| Compound | Space group | Case | Functional | Remark | Net p spin on the atom (in its PAW sphere) [electrons] |
|---|---|---|---|---|---|
| alpha-Al2O3 | R-3c | La on Al's site next to Mg on Al's site, charge 0, spin 1/2, about C1 symmetry, nucleus: O with 3 Al at 1.86 to 1.97 Å, 1 O at 2.12 Å and 1 Mg at 2.27 Å, with the most spin | HSE06 | - | 0.415 |
| AlN | - | V_N–Li_Al, charge 0, spin 1/2, about Cs symmetry, nucleus: N with 4 Al at 1.85 to 1.91 Å, 1.85 Å from the atom with the most spin, mean of 2 alike, the lower in isotropic coupling's size of 2 such | HSE06 | - | 0.018 |
| monoclinic HfO2 | P21/c | In_Hf–F_O, charge -1, spin 1/2, on the O site with 3 Hf at a mean 2.08 Å, about C1 symmetry, nucleus: O with 2 Hf at 2.01 to 2.02 Å and 1 In at 2.29 Å, 2.29 Å from the atom with the most spin | HSE06 | this charge is never the stable one | 0.022 |
| GaN | - | Ir_Ga center, charge 0, spin 1, about Cs symmetry, nucleus: N with 3 Ga at 1.91 to 1.96 Å and 1 Ir at 2.04 Å, 2.04 Å from the atom with the most spin, mean of 2 alike | HSE06 | - | 0.080 |